| formula | symmetry | system | experimental value | theory | remark | result |
|---|---|---|---|---|---|---|
| K1 Sb1 Se1 Te1 | R3m, rhombohedral | - | - | MN12-SX | - | computed Eg^dir 1.860 eV |
| Hg1 Pb1 S1 Se1 | R-3m, rhombohedral | - | - | AM05 | doubtful: it includes the strain energy of another functional's geometry | E_f -0.40 eV per atom |
| layered LiCrO2 | - | FM ordering | - | r2SCAN | - | net spin moment 0.75 μB per atom |
| LaCu5 | F-43m | - | LaCu5 (P6/mmm): formation enthalpy -75.7 kJ/mol (298 K) | HSE06 | - | E_f -0.12 eV per atom |
| ordered In0.8Ga0.2As0.6Sb0.4 | Imm2, orthorhombic | - | - | PET-OMat-S (machine-learned potential) | - | E_f 0.02 eV per atom |
| Co3 Ir1 Ni2 Ta2 | Cmmm, orthorhombic | - | - | vdW-DF-cx | doubtful: it includes the strain energy of another functional's geometry | E_f -0.39 eV per atom |
| ordered ZnS0.25Se0.5Te0.25 | Pmm2, orthorhombic | - | - | WC | - | lowest ω_opt(Γ) (< 0 if imaginary) 44.67 cm-1 |
| Ag5 K7 O16 Sb4 | P2, monoclinic | - | - | HSE06 | - | computed Eg^dir 2.686 eV; hole conductivity effective mass (directional harmonic mean) 1.845 m_e |
| B1 N1 | P-6m2, hexagonal | uniaxial strain ∥ [1-100]: +1% | - | LDA | doubtful | average electron effective mass 0.78 m_e |
| YScAu2Si2 | P3m1 | at 12 GPa | - | LDA | - | electronic DOS in a window of about ±0.2 eV centered on the Fermi energy 0.342 states/eV per atom |
| GaAl4As5 | I-4m2 | - | - | r2SCAN | - | polycrystalline longitudinal sound velocity 5.823 km/s; S-wave velocity of the polycrystalline material 3.361 km/s; ΘD (elastic) 391.6 K |
| Ag1 Cs2 Cu1 Te2 | P-6m2, hexagonal | - | - | PBEsol | - | computed Eg^dir 0.432 eV |
| Ca1 O4 Y2 | Fd-3m, cubic | same cell size and shape as CaLa2O4 | - | r2SCAN | - | Hill shear modulus 44.22 GPa; modulus of elasticity (Hill average) 105.2 GPa; elastic stiffness coefficient c11 104.5 GPa; elastic stiffness coefficient c12 32.27 GPa; elastic stiffness coefficient c44 50.65 GPa |
| Au1 Bi2 F8 | C2/m, monoclinic | - | - | optB88-vdW | - | electronic DOS in a window of about ±0.4 eV centered on the Fermi energy 0.089 states/eV per atom |
| Au1 C2 N3 | Cmcm, orthorhombic | - | - | TASK | - | computed Eg^dir 3.210 eV |
| gamma-MoC | P-6m2, hexagonal | under biaxial strain of -0.75% in the (0001) plane | - | HSE06 | - | electronic DOS in a window of about ±0.2 eV centered on the Fermi energy 0.153 states/eV per atom; mean magnitude of the group velocity on the Fermi surface 6.337 10⁵ m/s |
| Pb2ZnO3 | P-3m1 | - | - | sX-LDA | - | average electron effective mass 0.27 m_e |
| C14H4S12 | P-1 | -3% biaxial strain in the (001) plane, other dimensions held | - | DD-r2SCANH | - | computed Eg^dir 2.483 eV |
| La1 Na1 O6 Zr2 | Pmn21, orthorhombic | - | - | N12 | doubtful: it includes the strain energy of another functional's geometry | E_f -3.18 eV per atom |
| Cl6 Na2 Sn1 Zn1 | R3, rhombohedral | same cell size and shape as Na2CdSnCl6 | - | evGW0@r2SCAN | - | computed Eg^dir 5.286 eV |
| Ag1 Cr1 Ti2 | P4/mmm, tetragonal | - | - | MACE-MPA-0 (machine-learned potential) | doubtful: it relaxed to a cell whose proportions differ from the given one's by over 8% | E_f -0.02 eV per atom |
| Cr1 Cs2 H6 Li1 | P-3m1, trigonal | - | - | HSE06 | - | largest local spin magnetic moment μ_spin 2.989 Bohr magnetons |
| orthorhombic CrB | - | - | band gap 0 eV (orthorhombic, Bf type, metallic, no gap) | optB88-vdW | - | computed band gap 0.00 eV |
| Co1 F6 Ir1 | P-3, trigonal | - | - | GAM | - | computed band gap 0.00 eV |
| S2 Sc3 Se2 | C2/m, monoclinic | uniaxial strain ∥ [010]: +2% | - | LDA | - | computed band gap 0.00 eV |
| alpha-Al | - | - | - | LDA | - | electronic DOS in a window of about ±0.2 eV centered on the Fermi energy 0.406 states/eV per atom; mean magnitude of the group velocity on the Fermi surface 14.31 10⁵ m/s |
| Ba2ZrGeO6 | P4/mmm | - | - | SevenNet-0 (machine-learned potential) | - | Hill shear modulus 91.65 GPa; modulus of elasticity (Hill average) 229.1 GPa; elastic stiffness coefficient c11 285.1 GPa; elastic stiffness coefficient c12 78.16 GPa; elastic stiffness coefficient c13 95.94 GPa; elastic stiffness coefficient c33 262.8 GPa |
| ordered In0.125Ga0.875Se0.875S0.125 | P3m1, trigonal | at a pressure of 3 GPa | - | LDA | - | average electron effective mass 0.10 m_e |
| Co4Sn | R-3m | - | - | r2SCAN | - | elastic stiffness coefficient c44 57.38 GPa; largest local spin magnetic moment μ_spin 2.136 Bohr magnetons |
| Ag3 F7 Ge1 | R3m, rhombohedral | - | - | TASK | - | average electron effective mass 0.53 m_e |
| Mn1 Nb1 Se5 | P21/m, monoclinic | - | - | rVV10 | not the ground state | volume per atom 22.5 Å³/atom |
| Mo1 Te4 V2 | C2/m, monoclinic | - | - | PET-OMat-S (machine-learned potential) | - | lowest ω_opt(Γ) (< 0 if imaginary) 52.57 cm-1 |